Calculated properties

gas-phase ion-pair formation e⁻ + Nb(vinyl)F4 → Nb(vinyl)F3⁺ (rearranged) + F⁻ + e⁻ by B2GP-PLYP-D3(BJ)//ωB97X-D3(BJ) (remark: not checked against measurements) => thermochemical onset at 0 K 9.36 eV
gas-phase dissociative electron attachment e⁻ + InMe2(OPh) → InMe(OPh) + CH3⁻ by r2SCAN-D4//ωB97X-D3(BJ) (remark: not checked against measurements) => thermochemical onset at 0 K 2.51 eV
e + ZrCl₃I → Cl + ZrCl₂I+ + 2e (dissociative ionization, gas phase) by PBE0-D3(BJ)//ωB97X-D3(BJ) (remark: not checked against measurements) => thermochemical onset at 0 K 12.50 eV
the gas-phase dissociative electron attachment e⁻ + Ge(vinyl)2 → Ge(vinyl)⁻ + C2H3 by PBE0-D3(BJ)//ωB97X-D3(BJ) (remark: not checked against measurements) => thermochemical onset at 0 K 2.02 eV
the gas-phase dissociative electron attachment e⁻ + RuMeCl3 → RuCl3⁻ + CH3 by B2GP-PLYP-D3(BJ)//ωB97X-D3(BJ) (remark: not checked against measurements; a ground state's spin is unsure) => thermochemical onset at 0 K -1.47 eV
the gas-phase ion-pair formation e⁻ + PGMEA → CH3OCH2C(CH3)OC(O)CH3⁺ + H⁻ + e⁻, parent molecule: 1-methoxy-2-propyl acetate by B2GP-PLYP-D3(BJ)//ωB97X-D3(BJ) (remark: not checked against measurements) => thermochemical onset at 0 K 9.73 eV
electron-induced heterolytic dissociation FeCl(CO)₃ → FeCl(CO)₂⁻ + CO⁺ in the gas phase by r2SCAN-D4//ωB97X-D3(BJ) (remark: not checked against measurements; the double hybrid and the other functionals disagree; a ground state's spin is unsure) => thermochemical onset at 0 K 12.56 eV
gas-phase dissociative ionization e⁻ + C6F5 → C6F4 (SMILES Fc1c#cc(F)c(F)c1F) + F⁺ + 2 e⁻, parent molecule: pentafluorophenyl radical by ωB97M-V//ωB97X-D3(BJ) (remark: not checked against measurements) => thermochemical onset at 0 K 21.35 eV
gas-phase ion-pair formation e⁻ + SiH2F(NsBu2) → SiH2(NsBu2)⁺ + F⁻ + e⁻ by B2GP-PLYP-D3(BJ)//ωB97X-D3(BJ) (remark: not checked against measurements) => thermochemical onset at 0 K 9.13 eV
dissociative attachment process e + SnF(NH₂)₃ → F + Sn(NH₂)₃⁻ in the gas phase by PBE0-D3(BJ)//ωB97X-D3(BJ) (remark: not checked against measurements) => thermochemical onset at 0 K 2.97 eV
the gas-phase dissociative electron attachment e⁻ + 1-C4F8 → CF3CF2CFCF + F⁻, parent molecule: octafluoro-1-butene by PBE0-D3(BJ)//ωB97X-D3(BJ) (remark: not checked against measurements) => thermochemical onset at 0 K 2.11 eV
gas-phase dissociative electron attachment e⁻ + SH(OEt) → S(OEt) + H⁻ by CCSD(T)//ωB97X-D3(BJ) (remark: not checked against measurements) => thermochemical onset at 0 K 2.54 eV
gas-phase dissociative ionization e⁻ + SiHMe3 → SiMe3 + H⁺ + 2 e⁻ by CCSD(T)//ωB97X-D3(BJ) (remark: not checked against measurements) => thermochemical onset at 0 K 17.61 eV
e + ReO₃(OH) → O + ReO₂(OH)+ + 2e (dissociative ionization, gas phase) by PBE0-D3(BJ)//ωB97X-D3(BJ) (remark: not checked against measurements) => thermochemical onset at 0 K 15.28 eV
dissociative attachment process e + MnCl(CO)₅ → Cl + Mn(CO)₅⁻ in the gas phase by PBE0-D3(BJ)//ωB97X-D3(BJ) (remark: not checked against measurements; the double hybrid and the other functionals disagree) => thermochemical onset at 0 K 0.55 eV
gas-phase ion-pair formation e⁻ + CuCp(C2Me2) → CuCp⁻ + MeC≡CMe⁺ + e⁻, C2Me2: 2-butyne by ωB97M-V//ωB97X-D3(BJ) (remark: not checked against measurements; a structure keeps a stray imaginary mode) => thermochemical onset at 0 K 10.07 eV
gas-phase ion-pair dissociation e⁻ + MnO₃Cl → MnO₃⁺ (rearranged) + Cl⁻ + e⁻ by ωB97M-V//ωB97X-D3(BJ) (remark: not checked against measurements; unsure, as CCSD(T) disagrees; the double hybrid and the other functionals disagree; spin-contaminated) => thermochemical onset at 0 K 8.69 eV
gas-phase dissociative ionization e⁻ + InMeBr → InMe⁺ + Br + 2 e⁻ by CCSD(T)//ωB97X-D3(BJ) (remark: not checked against measurements) => thermochemical onset at 0 K 9.59 eV
gas-phase dissociative ionization e⁻ + SnH2Et2 → SnHEt2⁺ + H + 2 e⁻ by r2SCAN-D4//ωB97X-D3(BJ) (remark: not checked against measurements) => thermochemical onset at 0 K 9.68 eV
gas-phase ion-pair formation e⁻ + GeMe3(iPr) → GeMe2(iPr)⁺ + CH3⁻ + e⁻ by ωB97M-V//ωB97X-D3(BJ) (remark: not checked against measurements) => thermochemical onset at 0 K 9.52 eV
dissociative attachment process e + RuH₂(CO)₃ → H + RuH(CO)₃⁻ in the gas phase by ωB97M-V//ωB97X-D3(BJ) (remark: not checked against measurements) => thermochemical onset at 0 K 0.93 eV
gas-phase dissociative ionization e⁻ + SiMe3(iPr) → SiMe3⁺ + iPr + 2 e⁻ by PBE0-D3(BJ)//ωB97X-D3(BJ) (remark: not checked against measurements) => thermochemical onset at 0 K 9.63 eV
dissociative attachment process e + CoClBr₂ → Br + CoClBr⁻ in the gas phase by r2SCAN-D4//ωB97X-D3(BJ) (remark: not checked against measurements) => thermochemical onset at 0 K -0.50 eV
gas-phase dissociative ionization e⁻ + ZnF(acac) → ZnF + acac⁺ (rearranged) + 2 e⁻, acac: acetylacetonato by PBE0-D3(BJ)//ωB97X-D3(BJ) (remark: not checked against measurements) => thermochemical onset at 0 K 12.35 eV